| Compound | Symmetry | Method | Formation enthalpy [eV atom⁻¹] | measured |
|---|---|---|---|---|
| In4Mg2Ti | Cmmm | DFT-r2SCAN | -0.1 | - |
| CaCdSe2 | P4/nmm | r2SCAN+rVV10 | -1.5 | - |
| As2SrTc4 | Cmmm | DFT-r2SCAN | -0.5 | - |
| HfO6Ti2 | P4_2/mnm | DFT-r2SCAN | -3.5 | - |
| In2SeTe | R3m | HSEsol | -0.5 | - |
| GeInTe3 | P-31m | DFT-r2SCAN | -0.3 | - |
| PbZrO4 | P2/c | HSEsol | -2.2 | - |
| Ca2O4Zr | P4_122 | r2SCANh | -3.5 | - |
| AsFeTi | P-62m | DFT-r2SCAN | -0.7 | - |
| Bi5Se8 | F-43m | r2SCAN+rVV10 | -0.3 | - |
| ILiO3 | P6_3 | DFT-r2SCAN | -1.0 | formation enthalpy -122.35 kcal/mol (298 K) |
| CdI8Na6 | Fm-3m | DFT-HSE06 | -1.3 | - |
| AsCd2P3Si2 | C2 | DFT-r2SCAN | -0.3 | - |
| Al2GeSe | I-42d | DFT-HSE06 | -0.4 | - |
| LiScSeTe | P3m1 | DFT-r2SCAN | -1.6 | - |
| Cu2Ge2Nd | I4/mmm | DFT-r2SCAN | -0.6 | - |
| LaTeCl | Pnma | optB86b-vdW | -2.1 | - |
| Cd2OS | I-42d | DFT-r2SCAN | -1.0 | - |
| Br2Ni5O12Se4 | P-1 | r2SCAN+U | -1.0 | - |
| Gd2O5Zr | C2/c | DFT-r2SCAN | -3.7 | - |
| LiO3Sb | R-3 | DFT-r2SCAN | -1.8 | - |
| In2PSb | P-4m2 | r2SCAN+rVV10 | -0.2 | - |
| AsCuGeSe | Pca2_1 | r2SCAN+rVV10 | -0.2 | - |
| moganite (O2Si) | C2/c | r2SCAN+rVV10 | -3.0 | O2Si (low quartz (α-quartz), P3121): formation enthalpy -910.9 kJ/mol (298 K) |
| Nb3W5 | Im-3m | DFT-r2SCAN | 0.0 | - |
| BaBi2O5 | Cmcm | DFT-r2SCAN | -1.6 | - |
| GaNO2Zn2 | P6_3mc | DFT-HSE06 | -1.2 | - |
| AuClS | P2_1/c | HSE06+D3 | -0.1 | - |
| HfSc2Sn2Ti | P-4m2 | DFT-r2SCAN | -0.6 | - |
| AlS6Y3 | Cmc2_1 | DFT-r2SCAN | -2.1 | - |
| Ir5P2Y2 | R-3m | DFT-r2SCAN | -0.9 | - |
| AgSe2Sn | R-3m | r2SCAN+rVV10 | -0.4 | AgSe2Sn (Fm-3m): formation enthalpy -124.9 kJ/mol, or -0.3236 eV/atom (298 K) |